Simulation summary

1. layered hexagonal (held flat) GaN with Be on 25% of the cation sites and Zr on 25% of the cation sites, stress-free, one quasi-random Ga24Be12Zr12N48 cell: r²SCAN (remark: not checked against measurements) relative energy with respect to the wurtzite phase 223.4 meV per formula unit
2. rock-salt AlN co-doped with 8.33 at.% Be and 8.33 at.% Ge (cation basis), fully relaxed, single Al₄₀Be₄Ge₄N₄₈ SQS: r2SCAN+rVV10 (remark: this method missed its lab check) relative energy with respect to the wurtzite phase 388.7 meV per formula unit
3. GaN, layered hexagonal, buckling suppressed by constraint, cation-site dopants Sr (12.5%) and Ge (12.5%), fully relaxed, single Ga₃₆Sr₆Ge₆N₄₈ SQS: HSE06 on r2SCAN+rVV10 geometries (remark: not checked against measurements) relative energy with respect to the wurtzite phase 438.8 meV per formula unit
4. sphalerite-structure ZnO:(Li,Y) with 4.17 at.% Li and 4.17 at.% Y relative to all cations, fully relaxed, single Zn₄₄Li₂Y₂O₄₈ SQS: r²SCAN (remark: not checked against measurements) relative energy with respect to the wurtzite phase 30.9 meV per formula unit
5. rock-salt AlN co-doped with 12.5 at.% Ca and 12.5 at.% Sn (cation basis), fully relaxed, single Al₃₆Ca₆Sn₆N₄₈ SQS: r²SCAN (remark: the same calculation in r2SCAN+rVV10 missed its lab check) relative energy with respect to the wurtzite phase 387.6 meV per formula unit
6. rock salt GaN with Ca on 25% of the cation sites and Sn on 25% of the cation sites, stress-free, one quasi-random Ga24Ca12Sn12N48 cell: DFT-LDA (remark: the same calculation in r2SCAN+rVV10 missed its lab check) relative energy with respect to the wurtzite phase 225.9 meV per formula unit
7. AlN, layered hexagonal, buckling suppressed by constraint, cation-site dopants Mg (25%) and V (12.5%), fully relaxed, single Al₃₀Mg₁₂V₆N₄₈ SQS: DFT-LDA (remark: not checked against measurements) relative energy with respect to the wurtzite phase 27.1 meV per formula unit
8. Al-doped zinc-blende ZnO (4.17% of cation sites) with 2.08% compensating cation vacancies, fully relaxed, single Zn₄₅Al₂O₄₈ SQS: HSE06 on r2SCAN+rVV10 geometries (remark: not checked against measurements) relative energy with respect to the wurtzite phase 23.5 meV per formula unit
9. zinc blende AlN with As on 2.08% of the anion sites, supercell of Al₄₈N₄₇As, σij = 0 for all components: r2SCAN+rVV10 (remark: not checked against measurements) relative energy with respect to the wurtzite phase 44.8 meV per formula unit
10. rock salt AlN with Y on 16.7% of the cation sites, stress-free, one quasi-random Al40Y8N48 cell: r²SCAN (remark: the same calculation in r2SCAN+rVV10 missed its lab check) relative energy with respect to the wurtzite phase 367.7 meV per formula unit
11. rock salt Al0.75Sc0.25N with Zn on 8.33% of the cation sites and Hf on 8.33% of the cation sites, stress-free, one quasi-random Al28Sc12Hf4Zn4N48 cell: r²SCAN (remark: the same calculation in r2SCAN+rVV10 missed its lab check) relative energy with respect to the wurtzite phase 148.4 meV per formula unit
12. sphalerite-structure AlN:(Li,Ta) with 12.5 at.% Li and 12.5 at.% Ta relative to all cations, fully relaxed, single Al₃₆Li₆Ta₆N₄₈ SQS: HSE06 on r2SCAN+rVV10 geometries (remark: not checked against measurements) relative energy with respect to the wurtzite phase -5.2 meV per formula unit